compound & symmetry & case & method & remark & result \\
\hline
product complex (PC) for SiF$_3$OCH$_3$ + CH$_3$OH → SiF$_2$(OCH$_3$)$_2$ + HF (protolysis, gas phase) & - & singlet spin state & ωB97X-D3(BJ) & - & H-F bond distance (bond that forms during the reaction) 0.95 Å; MBO of the H–F bond that forms in the reaction 0.93 \\
Ni$_2$Si & Pnma, No. 62 & tantalum replacing nickel ($\mathrm{Ta_{Ni}}$), energetically preferred site among the inequivalent ones & RPBE on r²SCAN geometries & not checked against measurements & Ta impurity formation energy, referenced to bulk Ta and bulk Ni 0.98 eV \\